DFT results

compound  space group  system  functional  theoretical largest energy gap near the Fermi level [eV]  theoretical energy separation between the highest filled and lowest empty states [eV]  experimental value
AgAuF4  I4/mcm  -  PBE  0.786  0.669  -
stannite Cu2ZnGeS4  I-42m  neutral Cu interstitial, 32-atom cell  r2SCAN+rVV10  0.541  0.000  undoped Cu2ZnGeS4 (stannite, I-42m): band gap = 2.25 eV (300 K, direct)